Computed values

the aqueous cleavage of the Si-O bond of Si(OH)F2-OSiH3 (a cluster model of SiO2) by two HF, 3 further explicit waters, etchant at 1 mol/L, its parts already together, associative path by DLPNO-CCSD(T)/CBS//B3LYP-D4 plus ωB97M-V/SMD solvation (remark: this method missed its lab check; the change with temperature is unreliable) => log10 k (Eyring, per bond, k in s⁻¹, 80 °C, 1 M preassociated etchant) 4.3
bare Mo(110), reaction Ru(C6H6)(chd) → Ru(C6H6)* + chd* (Ru(C6H6)(chd) = (benzene)(1,3-cyclohexadiene)ruthenium), 1.12 nm² cell by optB88-vdW//r2SCAN+rVV10 (remark: r2SCAN+rVV10 missed its lab check on barriers; crowded by its periodic images; from a constrained structure, not a true saddle; the adsorbed molecule has a nearly broken bond) => reaction barrier from the adsorbed state 1.08 eV
clean Ru(0001), trihydrido(trimethylamine)aluminium adsorbed on a full inhibitor layer of aniline (bound by aniline → C6H6N* + ½ H2; 1.9 per nm²), 1.57 nm² surface unit cell by transition-state theory on optB88-vdW//r2SCAN+rVV10 (remark: not checked against measurements; with estimated vibrations) => Arrhenius parameter E_a of molecular desorption at 250 °C 3.06 eV, log10 of the rate coefficient for molecular desorption in s⁻¹ at 150 °C -19.5, log10 of the rate coefficient for molecular desorption in s⁻¹ at 250 °C -12.5, log10 of the rate coefficient for molecular desorption in s⁻¹ at 350 °C -7.8
clean C54-TiSi2(001) surface, tetrakis(dimethylamido)hafnium adsorbed on a full inhibitor layer of bis(dimethylamino)dimethylsilane (bound by SiMe2(NMe2)2 → SiC4H12N* + C2H6N*; 1.3 per nm²), less one molecule per cell,, 1.57 nm² surface unit cell by rev-vdW-DF2//r2SCAN+rVV10 (remark: not checked against measurements; includes a rearrangement of the surface; the slab has a lower form) => molecular E_ads, negative for exothermic adsorption -2.91 eV
[Co(C6H5O7)(OH)(H2O)2]2- in aqueous media, distorted octahedral, quartet, ligand bound by 1 alcohol OH and 2 carboxyl O, protonated at coordinated alcohol O; ligand, in any protonation state: citrate by ωB97M-V/SMD//B3LYP-D4 with no outer waters => WBI(Co–O_carboxyl) 0.19, Wiberg bond order from Co to the ligand's alcohol OH 0.14, Co-OH bond order (Wiberg) 0.30, lowest Co–H2O bond order (Wiberg) 0.08, largest Co–water Wiberg bond order 0.13
dissociative (e,2e) reaction of gas-phase TaCl2I leading to neutral TaClI and the Cl⁺ ion by CCSD(T)//ωB97X-D3(BJ) (remark: not checked against measurements; a ground state's spin is unsure) => thermochemical threshold at 0 K 17.63 eV
amorphous In-Ga-Zn-O (In:Ga:Zn = 2:2:1), O atom (bonded to 1 In, 1 Ga and 1 Zn at 1.80 to 2.08 Å), pristine, quenched model 4 by r2SCAN with semicore states (remark: such values missed their lab check; a learned potential made the glass) => C_Q (e²qQ/h) of ¹⁷O 4.76 MHz
RuO4 on clean Ir(111), coverage 0.98 per nm², reacted: split into RuO3 (on Ir) and O (on Ir), 1 Ru-O bond opened by rev-vdW-DF2 (remark: the same calculation in r2SCAN+rVV10 missed its lab check; other products may be lower) => adsorption energy of the reacted state relative to the gas-phase molecule (negative if exothermic) -3.13 eV
amorphous In-Ga-Zn-O (In:Ga:Zn = 1:4:1), O atom (bonded to 2 In and 2 Ga at 1.95 to 2.29 Å), pristine, quenched model 2 by HSE06 on r2SCAN geometries (remark: such values missed their lab check; a learned potential made the glass) => C_Q (e²qQ/h) of ¹⁷O -2.49 MHz
the gas-phase reaction Ni(CO)3(PMe3) → Ni(CO)3 + PMe3 by PBE0-D3(BJ) (remark: this method missed its lab check) => BDE at 298 K 140.5 kJ mol⁻¹, reaction entropy ΔS_r (298 K, 1 bar) 165 J/(mol K)
AlMe2F adsorbed on hydroxylated α-Al2O3(0001), with 15.3 bridging OH per nm², molecularly adsorbed at 0.73 per nm² by r2SCAN+rVV10 => closest bonding distance of adsorbate Al to surface O 1.89 Å, closest H···F hydrogen-bonding contact, surface O-H as donor 1.75 Å, largest change in Al-F bond length on adsorption 0.068 Å, largest change in Al-C bond length on adsorption 0.036 Å
InGaZnO4 (amorphous, quench rate = 270 K/ps), In atom (neighbours O at 2.04, 2.10, 2.23, 2.29, 2.33 and 2.63 Å; nearest metal Ga at 2.92 Å; 3.8 Å from the defect) at an O vacancy (charge +2; the missing O was bonded to 1 In, 1 Ga and 1 Zn; nearest metals Ga at 1.7 Å, Zn at 2.4 Å, In at 2.9 Å, Zn at 3.1 Å and In at 3.6 Å) by DFT (r2SCAN) (remark: such values missed their lab check, which had only other elements; a learned potential made the glass; the structure isn't a minimum in HSE06; the sign means little, as η is near 1) => ¹¹⁵In quadrupolar coupling constant C_Q 184 MHz, asymmetry η_Q of the quadrupole coupling tensor 0.91
4H-SiC in P63mc, Rh on C's site, 4H polytype, quasi-cubic (k) C site, charge +1 by HSE06 (partly with r2SCAN force constants) + T-matrix (remark: not checked against measurements; the defect's scattering is probably a little low; a weak resonance can come from the cell's size; from a small supercell, whose images affect the defect strongly) => phonon-scattering resonance frequency f_res 3.1 THz
NiAl in Pm-3m, C migration by the interstitial mechanism, under 1 bar each of CH4 and H2, as if the solution stayed dilute and no compound formed by r2SCAN+rVV10 + harmonic transition-state theory on rescaled r2SCAN geometries and vibrations (remark: not checked against measurements) => log₁₀[Φ/(atoms m⁻¹ s⁻¹)] at 100 °C -31.3, log₁₀[Φ/(atoms m⁻¹ s⁻¹)] at 400 °C -4.9, log₁₀[Φ/(atoms m⁻¹ s⁻¹)] at 800 °C 7.5
low quartz (silicon(IV) oxide), O–Ge complex (O(i)–Ge(Si)), charge +1, spin 1/2, about C1 symmetry, nucleus: O with 1 O at 1.31 Å and 1 Ge at 1.93 Å, part of the defect and with the most spin by DD-PBE0 on HSE06 geometries (remark: the sign means little, as η is near 1) => e²qQ/h for ¹⁷O -13.6 MHz
diamond cubic Si in Fd-3m, Co on Si's site, charge 0, spin 1/2, about C3v symmetry, nucleus: Si with 4 Si at 2.34 to 2.36 Å, 3.91 Å from the atom with the most spin, mean of 3 alike by PBEsol on HSE06 geometries (remark: not fully relaxed; another electronic state than HSE06's; may be spin-contaminated) => site spin magnetisation (Voronoi-cell integration) 0.030 electrons